Calculated properties

compound; symmetry; case; functional; remark; result
C₃Ge₄Si; P3m1; -; GGA-PBEsol; -; volume 14.3 Å³ per atom
O₁₂Sb₆W; R3̄; -; r2SCAN meta-GGA; doubtful: two programs disagree under PBEsol; volume 16.6 Å³ per atom
MgNiZn; Imma; -; GGA-PBEsol; -; bulk modulus 107 GPa
Ag₂AsPSr₂; P6̄m2; at 2 GPa; r2SCAN0; -; calculated band gap 1.68 eV
GePd₂SiTi₂; R3m; biaxially strained by +1.2% in the (0001) plane; r2SCAN meta-GGA; doubtful; static dielectric constant 25.0
Ba₂Mn₂O₈Sr; R3̄m; biaxially strained by +1.5% in the (0001) plane; PBEsol+U; -; largest spin moment on one atom 1.849 μB
AuF₆K; R3̄m; -; DFT-LDA; -; calculated smallest direct gap 1.753 eV
ZnAl2SnP4; I-42m; -; GGA-PBEsol; -; "elastic constant C13 60.48 GPa; elastic constant C33 117.0 GPa; elastic constant C44 55.89 GPa; Poisson's ratio (Hill average) 0.273; longitudinal speed of sound in a polycrystal 6.239 km/s; transverse speed of sound in a polycrystal 3.489 km/s"
AsB₃Bi₃Ga; Cm; -; HSE06 hybrid DFT; -; volume 20.8 Å³ per atom
AuInPd₄; C2/m; at 9 GPa; HSE06 hybrid DFT; -; density of states within about 0.2 eV of the Fermi level 0.282 states/eV per atom
Ta3AlC2; P63/mmc; +1.5% uniaxial strain along [0001]; DFT-LDA; -; density of states within about 0.4 eV of the Fermi level 0.187 states/eV per atom
HK₃S; Pm3̄m; -; GGA-PBEsol; -; formation energy -0.66 eV per atom
AlCaGa₂Mg; F222; -; r2SCAN meta-GGA; -; density of states within about 0.4 eV of the Fermi level 0.235 states/eV per atom
K2AgLiTeSe; I212121; -; DFT-LDA; -; volume 25.7 Å³ per atom
SSbYZn; R3̄m; -; DFT-LDA; -; volume 23.1 Å³ per atom
RbRhSe₂; R3̄m; -; rev-vdW-DF2; -; calculated smallest direct gap 0.901 eV